At the r2SCANh level, GaAl3Sb3As in Pmm2, #25 shows a theoretical lowest direct band-gap energy E_dir of 1.381 eV.